Within CCSD(T)//ωB97X-D3(BJ), the gas-phase ion-pair formation e⁻ + OsCl4 → OsCl3⁺ + Cl⁻ + e⁻ (remark: not checked against measurements; a ground state's spin is unsure) is found to have a thermodynamic energy threshold E_thr at 0 K of 8.02 eV.

the gas-phase dissociative electron attachment e⁻ + nBuSH → CH2CH2SH⁻ (as loosely held pieces) + C2H5 (parent molecule: 1-butanethiol) was studied in r2SCAN-D4//ωB97X-D3(BJ) (remark: not checked against measurements), where its thermodynamic energy threshold E_thr at 0 K equals 1.48 eV.

the gas-phase ion-pair formation e⁻ + SbH2(iPr) → SbH(iPr)⁺ (rearranged) + H⁻ + e⁻ was studied in r2SCAN-D4//ωB97X-D3(BJ) (remark: not checked against measurements), where its thermodynamic energy threshold E_thr at 0 K equals 9.69 eV.

Within B2GP-PLYP-D3(BJ)//ωB97X-D3(BJ), the gas-phase dissociative electron attachment e⁻ + TiMe2 → TiMe⁻ + CH3 (remark: not checked against measurements) is found to have a thermodynamic energy threshold E_thr at 0 K of 1.96 eV.

the gas-phase dissociative electron attachment e⁻ + CH3C≡CH → C2H⁻ + CH3 (parent molecule: propyne) was studied in PBE0-D3(BJ)//ωB97X-D3(BJ) (remark: not checked against measurements), where its thermodynamic energy threshold E_thr at 0 K equals 2.56 eV.

the gas-phase dissociative electron attachment e⁻ + TeO2Br2 → TeO2Br⁻ + Br was studied in r2SCAN-D4//ωB97X-D3(BJ) (remark: not checked against measurements), where its thermodynamic energy threshold E_thr at 0 K equals -2.55 eV.

the gas-phase EI fragmentation pathway BiBr3 + e⁻ → BiBr2 + Br⁺ + 2e⁻ was studied in B2GP-PLYP-D3(BJ)//ωB97X-D3(BJ) (remark: not checked against measurements), where its thermodynamic energy threshold E_thr at 0 K equals 14.23 eV.

Within PBE0-D3(BJ)//ωB97X-D3(BJ), e + GeF(NH2) → NH2 + GeF+ + 2e (dissociative ionization, gas phase) (remark: not checked against measurements) is found to have a thermodynamic energy threshold E_thr at 0 K of 11.36 eV.

gas-phase dissociative electron capture by [AlCl3(thf)] producing [AlCl3]⁻ and neutral tetrahydrofuran (thf: tetrahydrofuran) was studied in PBE0-D3(BJ)//ωB97X-D3(BJ) (remark: not checked against measurements), where its thermodynamic energy threshold E_thr at 0 K equals 0.10 eV.

Within ωB97M-V//ωB97X-D3(BJ), the gas-phase dissociative ionization e⁻ + W(vinyl)F5 → W(vinyl)F4 + F⁺ + 2 e⁻ (remark: not checked against measurements) is found to have a thermodynamic energy threshold E_thr at 0 K of 21.49 eV.

the gas-phase ion-pair formation e⁻ + Rh(C5Me5)(cod) → Rh(cod)⁺ + C5Me5⁻ + e⁻ (cod: 1,5-cyclooctadiene) was studied in r2SCAN-D4//ωB97X-D3(BJ) (remark: not checked against measurements), where its thermodynamic energy threshold E_thr at 0 K equals 8.57 eV.

Within ωB97M-V//ωB97X-D3(BJ), the gas-phase dissociative ionization e⁻ + Ni(CO)(CNMe) → Ni(CNMe)⁺ + CO + 2 e⁻ (CNMe: methyl isocyanide) (remark: not checked against measurements; unsure, as CCSD(T) disagrees) is found to have a thermodynamic energy threshold E_thr at 0 K of 7.65 eV.

Within B2GP-PLYP-D3(BJ)//ωB97X-D3(BJ), the gas-phase dissociative electron attachment e⁻ + As(OEt)2 → As(OEt) + OEt⁻ (remark: not checked against measurements) is found to have a thermodynamic energy threshold E_thr at 0 K of 1.41 eV.

the gas-phase ion-pair formation e⁻ + SnH2Et → SnHEt⁺ + H⁻ + e⁻ was studied in ωB97M-V//ωB97X-D3(BJ) (remark: not checked against measurements), where its thermodynamic energy threshold E_thr at 0 K equals 9.11 eV.

the gas-phase ion-pair formation e⁻ + nPrCOOH → CH3CH2CH2CO2⁺ (as loosely held pieces) + H⁻ + e⁻ (parent molecule: butyric acid) was studied in ωB97M-V//ωB97X-D3(BJ) (remark: not checked against measurements), where its thermodynamic energy threshold E_thr at 0 K equals 10.10 eV.

the gas-phase dissociative ionization e⁻ + AlMe2Ph → AlMe2 + Ph⁺ + 2 e⁻ was studied in r2SCAN-D4//ωB97X-D3(BJ) (remark: not checked against measurements), where its thermodynamic energy threshold E_thr at 0 K equals 11.95 eV.